Simulation summary

We ran HSE06 on r2SCAN+rVV10 geometries on a free-standing (110) film of 4 cation layers cut from tetragonal (P42/nmc) ZrO2 (indexed on a 3.6 × 3.6 × 5.2 Å cell, with 2 H2O taken up on each face per 26 Å² cell) (remark: not checked against measurements; sensitive to the arrangement of H; the k-mesh can miss a band edge) and found that its electron affinity (from the bulk band edge, mean of both faces) is 0.98 eV.
When a free-standing (001) slab of monoclinic (P21/c) Hf0.5Zr0.5O2 with 5 cation layers (Hf and Zr in alternate planes, bare) is calculated with r2SCAN+rVV10 (remark: not checked against measurements; the k-mesh can miss a band edge), the electron affinity (from the bulk band edge, face with the higher vacuum level) is 3.40 eV and the electron affinity (from the bulk band edge, face with the lower vacuum level) is 3.34 eV.
When an unsupported (010) nanosheet comprising 6 cationic layers of orthorhombic Pca21-HfO2 (polar axis c, 2×1 cell, bare) is calculated with HSE06 on r2SCAN+rVV10 geometries (remark: not checked against measurements; the k-mesh can miss a band edge), the electron affinity (from the bulk band edge, face with the higher vacuum level) is 3.20 eV and the electron affinity (from the bulk band edge, face with the lower vacuum level) is 3.17 eV.